DFT results

Crystal  Case  Method  Remark  Result
amorphous multicomponent oxide with In, Ga and Zn cations in a mole ratio of 2:1:2  O atom (bonded to 2 In and 1 Ga; 3.26 Å from the defect) at interstitial H (charge -1; as a hydroxyl; nearest metals In at 2.6 Å, In at 2.7 Å, Ga at 2.7 Å, In at 2.8 Å and In at 3.0 Å)  r²SCAN  such values missed their lab check; a learned potential made the glass; it may ionize in a larger cell; metals trap two of the electrons, and in HSE06 such forms are almost never as stable as charge +1; includes a lasting rearrangement of the glass  ¹⁷O quadrupolar coupling constant C_Q 4.53 MHz; asymmetry parameter of the nuclear quadrupole interaction 0.17
amorphous In-Ga oxide (In:Ga = 1:5)  O atom (bonded to 3 Ga; 2.34 Å from the defect) at interstitial H (charge -1; as a hydroxyl; nearest metals Ga at 2.3 Å, Ga at 2.7 Å, Ga at 2.7 Å, Ga at 2.7 Å and In at 2.8 Å)  HSE06 on r2SCAN geometries  such values missed their lab check; a learned potential made the glass; metals trap two of the electrons, and in HSE06 such forms are almost never as stable as charge +1; includes a lasting rearrangement of the glass  ¹⁷O quadrupolar coupling constant C_Q 5.77 MHz
amorphous multicomponent oxide with In, Ga and Zn cations in a mole ratio of 3:2:1  O atom (bonded to 2 In, 1 Ga and 1 Zn; 3.34 Å from the defect) at an O vacancy (charge +2; the missing O was bonded to 2 In and 1 Ga; nearest metals Ga at 2.1 Å, In at 2.4 Å, In at 2.4 Å, In at 3.5 Å and Ga at 3.7 Å)  HSE06 on r2SCAN geometries  such values missed their lab check; a learned potential made the glass  ¹⁷O quadrupolar coupling constant C_Q 3.60 MHz
amorphous In-Ga oxide (In:Ga = 1:1)  O atom (of a hydroxyl; neighbours Ga at 1.83 Å (which has 4 O), In at 2.16 Å (6 O), In at 2.26 Å (7 O); H at 1.110 Å; 1.11 Å from the defect) at interstitial H (charge +1; as a hydroxyl; nearest metals Ga at 2.4 Å, Ga at 2.5 Å, In at 2.6 Å, In at 2.6 Å and In at 2.7 Å)  HSE06 on r2SCAN geometries  such values missed their lab check; a learned potential made the glass  ¹⁷O quadrupolar coupling constant C_Q -1.94 MHz; asymmetry parameter of the nuclear quadrupole interaction 0.58
amorphous multicomponent oxide with In, Ga and Zn cations in a mole ratio of 10:1:1  O atom (bonded to 2 In and 1 Zn at 1.90 to 2.12 Å), defect-free, quenched sample 7  r²SCAN  such values missed their lab check; a learned potential made the glass  ¹⁷O quadrupolar coupling constant C_Q 4.18 MHz; asymmetry parameter of the nuclear quadrupole interaction 0.57
a-InGaZnO4 at a low density of 5.24 g/cm³  O atom (bonded to 1 In, 1 Ga and 1 Zn; 3.02 Å from the defect) at an O vacancy with one H 2.8 Å away (charge -1; as H on metal; the missing O was bonded to 2 Ga and 2 Zn; the metals nearest to the vacant site are Ga at 1.5 Å, Ga at 1.6 Å, Zn at 2.5 Å, Zn at 2.8 Å and Ga at 3.6 Å)  LAK on r2SCAN geometries  such values missed their lab check; a learned potential made the glass; metals trap two of the electrons, and in HSE06 such forms are almost never as stable as charge +1; the sign means little, as η is near 1  ¹⁷O quadrupolar coupling constant C_Q -3.98 MHz
non-crystalline Ga-Zn oxide of metal composition Ga:Zn = 2:1  O atom (bonded to 2 Ga and 1 Zn; 3.13 Å from the defect) at interstitial H (charge -1; as a hydroxyl; nearest metals Ga at 2.4 Å, Zn at 2.5 Å, Zn at 3.1 Å, Ga at 3.1 Å and Zn at 3.2 Å)  r²SCAN  such values missed their lab check; a learned potential made the glass; it may ionize in a larger cell; metals trap two of the electrons  ¹⁷O quadrupolar coupling constant C_Q 3.66 MHz; asymmetry parameter of the nuclear quadrupole interaction 0.39
non-crystalline In-Ga oxide of metal composition In:Ga = 2:1  O atom (bonded to 2 In and 2 Ga; 2.88 Å from the defect) at an O vacancy holding one H (charge +1; as H on metal; the missing O was bonded to 2 In and 2 Ga; nearest metals In at 1.9 Å, Ga at 2.0 Å, In at 2.1 Å, Ga at 2.9 Å and Ga at 3.6 Å)  HSE06 on r2SCAN geometries  such values missed their lab check; a learned potential made the glass; includes a lasting rearrangement of the glass; the sign means little, as η is near 1  ¹⁷O quadrupolar coupling constant C_Q 1.57 MHz
amorphous multicomponent oxide with In, Ga and Zn cations in a mole ratio of 3:1:1  O atom (bonded to 3 In and 1 Zn; 3.88 Å from the defect) at an O vacancy with one H 3.6 Å away (charge -1; as H on metal; the missing O was bonded to 3 In; the metals nearest to the vacant site are Ga at 1.7 Å, In at 1.7 Å, In at 2.3 Å, In at 3.1 Å and In at 3.1 Å)  r²SCAN  such values missed their lab check; a learned potential made the glass; it may ionize in a larger cell; metals trap two of the electrons, and in HSE06 such forms are almost never as stable as charge +1  ¹⁷O quadrupolar coupling constant C_Q -2.09 MHz; asymmetry parameter of the nuclear quadrupole interaction 0.28
amorphous In-Ga-Zn oxide (In:Ga:Zn = 2:1:3)  O atom (bonded to 1 In and 3 Zn at 1.95 to 2.39 Å), defect-free, quenched sample 3  r²SCAN  such values missed their lab check; a learned potential made the glass  ¹⁷O quadrupolar coupling constant C_Q -2.29 MHz; asymmetry parameter of the nuclear quadrupole interaction 0.61
amorphous multicomponent oxide with In, Ga and Zn cations in a mole ratio of 1:4:1  O atom (bonded to 1 Ga and 2 Zn; 3.94 Å from the defect) at an O vacancy holding one H (charge +1; as H on metal; the missing O was bonded to 2 Ga and 1 Zn; nearest metals Ga at 1.9 Å, Ga at 1.9 Å, Zn at 2.3 Å, Zn at 3.6 Å and Zn at 3.7 Å)  HSE06 on r2SCAN geometries  such values missed their lab check; a learned potential made the glass  ¹⁷O quadrupolar coupling constant C_Q 3.21 MHz
amorphous Ga-Zn oxide (Ga:Zn = 1:5)  O atom (bonded to 4 Zn at 1.96 to 2.03 Å) (the lower in coupling of 2 such), defect-free, quenched sample 3  r²SCAN  such values missed their lab check; a learned potential made the glass  ¹⁷O quadrupolar coupling constant C_Q -1.17 MHz; asymmetry parameter of the nuclear quadrupole interaction 0.61